PBEsol+DMFT run on Pt₇Co (space group Fm3̄m), biaxially strained by -2% in the (001) plane finished: largest local d moment surviving at long times in the paramagnet = 1.859 μB, max. instantaneous d moment = 1.994 μB
PBEsol+DMFT run on VNi3Se4 (space group P-42m), +2% biaxial strain in the (001) plane finished: largest local d moment surviving at long times in the paramagnet = 0.252 μB, max. instantaneous d moment = 1.890 μB, QP mass enhancement = 1.617
PBEsol+DMFT run on Ga₄Co₅Mn (space group P4/mmm) finished: largest local d moment surviving at long times in the paramagnet = 3.284 μB, max. instantaneous d moment = 3.498 μB
PBEsol+DMFT run on CoHgS₂ (space group R3̄m) finished: largest local d moment surviving at long times in the paramagnet = 0.129 μB, max. instantaneous d moment = 1.337 μB, QP mass enhancement = 1.150
PBEsol+DMFT run on CuNiPTe₂ (space group Cmc2₁), lattice fixed to that of PtCuPTe₂ finished: largest local d moment surviving at long times in the paramagnet = 0.080 μB, max. instantaneous d moment = 1.046 μB, QP mass enhancement = 1.107
PBEsol+DMFT run on Ga₂PtMn (space group P4/mmm) (remark: not the ground state) finished: largest local d moment surviving at long times in the paramagnet = 2.411 μB, max. instantaneous d moment = 2.861 μB
PBEsol+DMFT run on Pt₆NiCu (space group I4/mmm) finished: largest local d moment surviving at long times in the paramagnet = 0.353 μB, max. instantaneous d moment = 1.081 μB, QP mass enhancement = 1.179
PBEsol+DMFT run on Co₄MnGe₆ (space group I4̄2m) finished: largest local d moment surviving at long times in the paramagnet = 3.953 μB, max. instantaneous d moment = 4.040 μB
PBEsol+DMFT run on C54 Al₂Ru, biaxially strained by +1% in the (001) plane finished: largest local d moment surviving at long times in the paramagnet = 0.047 μB, max. instantaneous d moment = 1.408 μB
PBEsol+DMFT run on VSCl (space group C2/m), under uniaxial strain of -1.6% in the [010] direction finished: largest local d moment surviving at long times in the paramagnet = 0.686 μB, max. instantaneous d moment = 1.893 μB, QP mass enhancement = 1.871
PBEsol+DMFT run on Ga₂NiFe₄ (space group R3̄m) finished: largest local d moment surviving at long times in the paramagnet = 1.988 μB, max. instantaneous d moment = 2.427 μB
PBEsol+DMFT run on MnPtNi4 (space group C2/m) finished: largest local d moment surviving at long times in the paramagnet = 3.494 μB, max. instantaneous d moment = 3.668 μB
PBEsol+DMFT run on In₂CuCoNi₂ (space group P3m1), biaxially strained by -3% in the (0001) plane finished: largest local d moment surviving at long times in the paramagnet = 0.472 μB, max. instantaneous d moment = 1.431 μB, QP mass enhancement = 1.601
PBEsol+DMFT run on GaNi₆Al (space group P4/mmm) finished: largest local d moment surviving at long times in the paramagnet = 0.162 μB, max. instantaneous d moment = 1.012 μB, QP mass enhancement = 1.697
PBEsol+DMFT run on Ga₂AuRh₄Fe (space group P4/mmm), biaxially strained by +3% in the (001) plane, cell otherwise fixed finished: largest local d moment surviving at long times in the paramagnet = 2.963 μB, max. instantaneous d moment = 3.103 μB
PBEsol+DMFT run on Co₂Cr (space group Cm), pressure: 8 GPa finished: largest local d moment surviving at long times in the paramagnet = 0.288 μB, max. instantaneous d moment = 2.013 μB, QP mass enhancement = 1.488
PBEsol+DMFT run on FeMo₃Hf₂ (space group R3̄m), lattice fixed to that of Hf₂Mn₃Fe finished: largest local d moment surviving at long times in the paramagnet = 0.341 μB, max. instantaneous d moment = 1.770 μB, QP mass enhancement = 1.203
PBEsol+DMFT run on RhCo₄ (space group I4/m), pressure: 16 GPa finished: largest local d moment surviving at long times in the paramagnet = 0.529 μB, max. instantaneous d moment = 1.567 μB, QP mass enhancement = 1.824
PBEsol+DMFT run on IrTi₂WO₈ (space group Cmm2) finished: largest local d moment surviving at long times in the paramagnet = 0.058 μB, max. instantaneous d moment = 1.182 μB, QP mass enhancement = 1.021
PBEsol+DMFT run on Cr2Ru3Rh3Hg4 (space group Pmmm) finished: largest local d moment surviving at long times in the paramagnet = 0.984 μB, max. instantaneous d moment = 2.233 μB, QP mass enhancement = 1.661
PBEsol+DMFT run on Co₄SrBaO₈ (space group P3̄1m), lattice fixed to that of BaSrFe₄O₈ finished: largest local d moment surviving at long times in the paramagnet = 3.661 μB, max. instantaneous d moment = 3.700 μB
PBEsol+DMFT run on RuRbS₂ (space group C2/c) finished: largest local d moment surviving at long times in the paramagnet = 0.330 μB, max. instantaneous d moment = 1.627 μB, QP mass enhancement = 1.209
PBEsol+DMFT run on Zn₄CoTi₅ (space group P4/mmm) finished: largest local d moment surviving at long times in the paramagnet = 0.449 μB, max. instantaneous d moment = 1.746 μB, QP mass enhancement = 1.376
PBEsol+DMFT run on PbNiTi (space group Cmcm) finished: largest local d moment surviving at long times in the paramagnet = 0.312 μB, max. instantaneous d moment = 1.698 μB, QP mass enhancement = 1.368
PBEsol+DMFT run on LaCuO3 (space group Pm-3m), at 8 GPa finished: largest local d moment surviving at long times in the paramagnet = 0.089 μB, max. instantaneous d moment = 0.942 μB, QP mass enhancement = 1.290
PBEsol+DMFT run on RhZrLiSi (space group F4̄3m) finished: largest local d moment surviving at long times in the paramagnet = 0.000 μB, max. instantaneous d moment = 1.208 μB
PBEsol+DMFT run on Ni₃Sb₄ (space group C2/m), pressure: 5 GPa finished: largest local d moment surviving at long times in the paramagnet = 0.047 μB, max. instantaneous d moment = 0.956 μB, QP mass enhancement = 1.161
PBEsol+DMFT run on MoCs₂Br₅I (space group I4mm) finished: largest local d moment surviving at long times in the paramagnet = 1.914 μB, max. instantaneous d moment = 2.361 μB, QP mass enhancement = 3.129
PBEsol+DMFT run on MnHgTe₂ (space group P3m1) (remark: not the ground state) finished: largest local d moment surviving at long times in the paramagnet = 4.303 μB, max. instantaneous d moment = 4.357 μB
PBEsol+DMFT run on Co₂Ni₃ (space group Cmmm) finished: largest local d moment surviving at long times in the paramagnet = 0.960 μB, max. instantaneous d moment = 1.656 μB, QP mass enhancement = 2.387
PBEsol+DMFT run on CoIrOs₄Si₂ (space group P4̄m2) finished: largest local d moment surviving at long times in the paramagnet = 0.138 μB, max. instantaneous d moment = 1.416 μB, QP mass enhancement = 1.084
PBEsol+DMFT run on melanothallite (Cu₂OCl₂) finished: largest local d moment surviving at long times in the paramagnet = 0.822 μB, max. instantaneous d moment = 0.919 μB